With r2SCAN+rVV10, we obtain for monoclinic ZrSe4 (P21) a volume of 24.4 Å³ per atom.
With r2SCAN+U, we obtain for trigonal YCo(BO3)2 (P-31c) a formation enthalpy of -2.65 eV/atom.
With r2SCAN, we obtain for triclinic SrCuF6 (P-1) a formation enthalpy of -2.43 eV/atom.
Calculations on orthorhombic MgNi2GeO5 (Imma) with r2SCAN+U yield a calculated band gap of 2.76 eV.
Calculations on trigonal CoGa2VTe6 (P-3m1) with HSE06+D3 yield a calculated band gap of 0.00 eV.
Calculations on orthorhombic NbV2S(021) (Cmcm) with r2SCAN yield a γ_surf of 2.12 J/m².
With r2SCAN, we obtain for triclinic LiLa3HfTiO9(011) (P-1) a γ_surf of 1.23 J/m².
With r2SCAN, we obtain for the (001) surface of Rh2O3 (Immm) a work function of 5.73 eV.